Calculated properties

Compound; Theory; Remark; Result
non-crystalline S-Te-As-Se (40 at.% Te, 5 at.% As and 5 at.% Se, balance S); r2SCAN+rVV10; a learned potential made the glass; "density 4.083 g/cm³; Young's modulus 14.3 GPa; mean coordination 2.14; mean bond length 2.430 Å; formation energy 0.111 eV/atom"
non-crystalline silicon lanthanum titanium oxide (Si0.55La0.25Ti0.2O1.875); r2SCAN+rVV10; a learned potential made the glass; "density 3.701 g/cm³; Young's modulus 72.5 GPa; mean coordination of the cations 4.99; mean bond length 2.010 Å; formation energy -3.24 eV/atom"
non-crystalline magnesium silicon aluminum oxide (Mg0.38Si0.32Al0.3O1.47); r2SCAN+rVV10; a learned potential made the glass; "density 2.846 g/cm³; Young's modulus 108 GPa; mean coordination of the cations 4.41; mean bond length 1.838 Å; formation energy -3.06 eV/atom"
non-crystalline Si33Al5.4O37N24.7; r2SCAN+rVV10; a learned potential made the glass; "density 2.708 g/cm³; Young's modulus 148 GPa; mean coordination of the cations 4.03; mean bond length 1.700 Å; formation energy -2.14 eV/atom"
non-crystalline zinc silicon tungsten oxide (Zn0.59Si0.21W0.2O1.61); r2SCAN+rVV10; a learned potential made the glass; "density 5.200 g/cm³; Young's modulus 69.9 GPa; mean coordination of the cations 4.37; mean bond length 1.881 Å; formation energy -2.13 eV/atom"
a-Co-Nb-Ta (17 at.% Nb and 8 at.% Ta, balance Co); r2SCAN; a learned potential made the glass; "density 9.856 g/cm³; mean coordination 12.5; mean bond length 2.618 Å; formation energy 0.0652 eV/atom"
non-crystalline Ge-S-P (35 at.% S and 15 at.% P, balance Ge); r2SCAN+rVV10; a learned potential made the glass; "density 3.770 g/cm³; Young's modulus 44.3 GPa; mean coordination 3.16; mean bond length 2.373 Å; formation energy -0.0535 eV/atom"
a-W-Ti-Pd (16 at.% Ti and 13 at.% Pd, balance W); r2SCAN; a learned potential made the glass; "density 15.48 g/cm³; mean coordination 12.7; mean bond length 2.871 Å; formation energy 0.262 eV/atom"
non-crystalline In-Mg-O (cation ratio In:Mg = 90:10); r2SCAN+rVV10; a learned potential made the glass; "density 6.567 g/cm³; Young's modulus 111 GPa; mean coordination of the cations 5.46; mean bond length 2.144 Å; formation energy -1.87 eV/atom"
amorphous Ga54In46 oxide; r2SCAN+rVV10; a learned potential made the glass; "density 6.064 g/cm³; Young's modulus 109 GPa; mean coordination of the cations 5.05; mean bond length 2.023 Å; formation energy -1.90 eV/atom"
non-crystalline S-Ge-Sb (29 at.% Ge and 15 at.% Sb, balance S); a learned potential; -; "density 3.529 g/cm³; number density 37.10 atoms/nm³; mean coordination 2.745"
amorphous Ge35Sn15Te35Se15; r2SCAN+rVV10; a learned potential made the glass; "density 5.561 g/cm³; Young's modulus 30.6 GPa; mean coordination 2.99; mean bond length 2.729 Å; formation energy -0.0658 eV/atom"
non-crystalline Se-Sb-Te (25 at.% Sb and 21 at.% Te, balance Se); r2SCAN+rVV10; a learned potential made the glass; "density 5.277 g/cm³; Young's modulus 19.5 GPa; mean bond length 2.653 Å; formation energy -0.0746 eV/atom"
amorphous Ta61Bi39 oxide; r2SCAN+rVV10; a learned potential made the glass; "density 8.224 g/cm³; Young's modulus 71.7 GPa; mean coordination of the cations 5.76; mean bond length 2.112 Å; formation energy -2.52 eV/atom"
non-crystalline B29.5Si12.6O34.7N23.2; r2SCAN+rVV10; a learned potential made the glass; "density 2.121 g/cm³; Young's modulus 71.5 GPa; mean coordination of the cations 3.23; mean bond length 1.510 Å; formation energy -1.89 eV/atom"
non-crystalline As-Te-Sb (33 at.% Te and 17 at.% Sb, balance As); r2SCAN+rVV10; a learned potential made the glass; "density 5.514 g/cm³; Young's modulus 24.9 GPa; mean coordination 2.74; mean bond length 2.666 Å; formation energy 0.0923 eV/atom"